## CdZnWO4 (Pmc21)
r2SCAN+rVV10 results
remark: doubtful: it includes the strain energy of another functional's geometry
E_f: -1.59 eV/atom

## fluorite-type nickel disilicide
r²SCAN results
E_f: -0.35 eV/atom
lab value: formation enthalpy = -94.2 kJ/mol (298 K)

## trigonal CGeSnV (P3m1, trigonal)
PET-OMat-S (machine-learned potential) results
E_f: 0.65 eV/atom

## trigonal CN₄Ta₂V₃ (P3m1, trigonal)
PET-OMat-S (machine-learned potential) results
E_f: -0.99 eV/atom

## tetragonal Cr₃MoO₁₂ (P4mm, tetragonal)
TPSS results
remark: doubtful: it includes the strain energy of another functional's geometry
E_f: -1.42 eV/atom

## tetragonal O₂SeSrV (P4/mmm, tetragonal)
PW91 results
remark: doubtful: it includes the strain energy of another functional's geometry
E_f: -1.84 eV/atom

## orthorhombic Fe₂Ni₂PdPt₃ (Pmm2, orthorhombic)
TPSS results
remark: doubtful: it includes the strain energy of another functional's geometry
E_f: -0.15 eV/atom

## hexagonal Al₃Hf₃Ta₂ (P6₃/mcm, hexagonal)
PBE results
remark: doubtful: it includes the strain energy of another functional's geometry
E_f: -0.32 eV/atom

## rhombohedral Al₂C₃Eu₂Fe₁₅ (R-3m, rhombohedral)
PBE+U results
E_f: -0.03 eV/atom

## cubic BCl₄InS (F-43m, cubic)
PET-MAD-S 1.6 (machine-learned potential) results
E_f: -0.37 eV/atom

## cubic palladium silicide (Fm-3m, cubic)
r²SCAN results
E_f: -0.62 eV/atom
lab value: Pd2Si (P-62m): formation enthalpy = -240.2 kJ/mol

## rhombohedral thallium bismuth selenide (R-3m, rhombohedral)
PBE results
E_f: -0.45 eV/atom

## trigonal CNVZr (P3m1, trigonal)
PBEsol results
E_f: -0.69 eV/atom

## rhombohedral Li₂NbO₆Ta (R-3, rhombohedral)
revTPSS results
remark: doubtful: it includes the strain energy of another functional's geometry
E_f: -2.50 eV/atom

## cubic Cl₃NaTl (Fm-3m, cubic)
LDA results
E_f: -1.23 eV/atom

## trigonal MoSe₃SnTe (P3m1, trigonal)
LDA results
remark: doubtful: it includes the strain energy of another functional's geometry
E_f: -0.28 eV/atom